First-principles data

Task: estimate the DFT (r2SCAN) result for the (001) surface of Nb3WMo6 in P21/m.
Answer: surface energy 3.2 J/m²

Q: What does DFT (r2SCAN) give for a (20-21)-oriented surface of hexagonal In<sub>4</sub>Pt<sub>3</sub>Sr<sub>2</sub> in P-62m, hexagonal?
A: The surface energy is 0.9 J/m².

Task: estimate the DFT (r2SCAN) result for the (210) surface of wurtzite-stannite Cu2CdGeS4 in Pmn21.
Answer: adsorption energy of whole H2 in r2SCAN -0.08 eV

Q: What does r²SCAN+rVV10 give for monoclinic O<sub>5</sub>SiSrZr in C2/c, monoclinic?
A: The net magnetic moment is 0.0 μB per atom.